Computed values

Compound  Symmetry  Method  Longitudinal speed of sound in a polycrystal [km/s]  Transverse speed of sound in a polycrystal [km/s]  Elastic Debye temperature [K]
Mo₄TiHf₃N₄  No. 107  PBEsol  6.486  3.671  522.2